Simulation summary

According to HSE06 ΔSCF on r2SCAN+rVV10 geometries, a surface O atom (bonded to Hf, and to Al of the adsorbate; 0.7 Å above the adsorbate-free surface's top heavy atom) beside reacted AlCl3 (split into AlCl2 (on Hf and O) and Cl (on Hf)) on bare monoclinic HfO2(001) (coverage 0.95 per nm²) (remark: its lab check passed, but had no case like this; the surface is metastable, as it has a lower form; other products may be lower) has an O 1s core-level binding energy (CLBE, from the surface's pre-adsorption vacuum level, aligned to one measured peak) of 535.33 eV and a XPS chemical shift of O 1s from the substrate component of -0.71 eV.
According to PBEsol ΔSCF on r2SCAN+rVV10 geometries, a surface O atom (bonded to Si, and to Ge of the adsorbate; 0.1 Å above the adsorbate-free surface's top heavy atom) beside the adsorbed product of the step O-Ge(OMe)3* + Sb(SiMe3)3 → O-Ge(OMe)2(Sb(SiMe3)2)* + SiMe3(OMe) (earlier: Ge(OMe)4 binds at O-H and loses OMe as MeOH) on α-cristobalite SiO2(101) surface with 4.9 single silanol groups per nm² (0.61 nm⁻² coverage) (remark: its lab check passed, but had no case like this; the product may have lower forms; less sure, as electrons probably drifted into a level that the hole pulls down) has an O 1s core-level binding energy (CLBE, from the surface's pre-adsorption vacuum level, aligned to one measured peak) of 537.27 eV and a XPS chemical shift of O 1s from the substrate component of -0.68 eV.
According to HSE06 ΔSCF on r2SCAN+rVV10 geometries, a surface O atom (bonded to H and 2 Al, and to Al of the adsorbate; donating an H bond to O; 0.1 Å above the adsorbate-free surface's top heavy atom) beside the adsorbed product of the step O-AlEt2* + H2O2 → O-AlEt(OEt)* + H2O (earlier: AlEt3 monomer binds at O-H and loses Et as C2H6) on hydroxylated α-Al2O3(0001), with 15.3 bridging OH per nm² (coverage 0.73 per nm²) (remark: its lab check passed, but had no case like this; the product may have lower forms) has an O 1s core-level binding energy (CLBE, from the surface's pre-adsorption vacuum level, aligned to one measured peak) of 536.11 eV and a XPS chemical shift of O 1s from the substrate component of 1.95 eV.